Computed values

mBJ predicts that rhombohedral H2HfTeO6 (R-3) has a calculated direct gap E_g,dir of 4.568 eV.
GGA-PBEsol gives orthorhombic Ti3NbCo12 (Cmmm) (under biaxial strain of -2.25% in the (010) plane) a maximum first-shell bond length around cobalt of 2.572 Å and a strain perpendicular to the (010) plane of 1.599 %.
RPBE+U predicts that tetragonal SrCu2B2O6 (I4/mcm) ((100) plane strained biaxially by +3%, remaining dimensions unchanged) (remark: not the ground state; doubtful) has a net spin moment of 0.18 μB per atom.
GGA-PBEsol gives tetragonal PbTi2ZrO6 (P4/mmm) a ΔH_f of -2.46 eV atom⁻¹.
PBE+D3 gives monoclinic GaAl4BN6 (Cm) (at 9 GPa) a calculated energy band gap of 3.71 eV.
GGA-PBE gives tetragonal HfZr2NbO8 (P-4m2) (under biaxial strain of -0.75% in the (001) plane) an energy relative to the unstrained structure of 2.359 meV/atom and a half-trace of the in-plane stress tensor (compression negative) of -4.199 GPa.
rVV10 predicts that trigonal Ga2Ge2Te5 (P-3m1) (remark: without LO-TO splitting) has a highest Γ-point phonon frequency of 163 cm-1.
GGA-PBEsol predicts that BaCoSO (Cmcm) (+1.5% uniaxial strain along [010]) has a net spin moment of 0.71 μB per atom.